DFT results

compound  symmetry  case  functional  result
FeCo2NiB4  Amm2  -1.2% uniaxial strain along [001]  PET-OMat-S (machine-learned potential)  strain energy 1.293 meV/atom; σ (uniaxial, tension positive) -4.544 GPa
Fe2CoPd5  P4/mmm  +1.5% biaxial strain in the (100) plane  EAM (force field)  strain energy 5.369 meV/atom; mean in-plane stress σ_∥ (positive = tensile) 4.152 GPa
cubic Zr3Cu  Pm-3m  -1.5% axial strain in the [111] direction  MEAM (force field)  strain energy 2.038 meV/atom; σ (uniaxial, tension positive) -2.156 GPa
hexagonal Na2Pt  P6_3/mmc  +0.5% (10-10) biaxial strain  DFT-PBE  strain energy 0.056 meV/atom; mean in-plane stress σ_∥ (positive = tensile) 0.218 GPa
cubic Sr2TiSnO6  Fm-3m  -2.4% strain along [110], no Poisson relaxation  rigid-ion Morse (force field)  strain energy 7.077 meV/atom; σ (uniaxial, tension positive) -7.626 GPa
WMo2  Fmmm  -1% uniaxial strain along [001]  PET-OMat-S (machine-learned potential)  strain energy 1.516 meV/atom; σ (uniaxial, tension positive) -3.066 GPa
Nb7V  P2/m  +1.6% uniaxial strain along [010]  GFN1-xTB (tight binding)  strain energy 2.038 meV/atom; σ (uniaxial, tension positive) 1.879 GPa
In5Ga3Se5S3  Pm  +2% biaxial strain in the (001) plane  SevenNet-0+D3(BJ) (machine-learned potential)  strain energy 6.087 meV/atom; mean in-plane stress σ_∥ (positive = tensile) 1.745 GPa